Simulation summary

A (010)-oriented surface of Pt3FeV2 (No. 65) (17.0 Å thin film) was studied in r2SCAN+rVV10 (remark: not the ground state; doubtful), where its density of states within about 0.2 eV of the Fermi level equals 0.763 states/eV per atom, its spin polarisation near the Fermi level equals 7.24 % and its largest spin moment on one atom equals 3.115 μB.

A (11-20)-oriented surface of ZnRhTi (No. 164) (8.7 Å thin film) was studied in optPBE-vdW, where its density of states within about 0.2 eV of the Fermi level equals 0.693 states/eV per atom.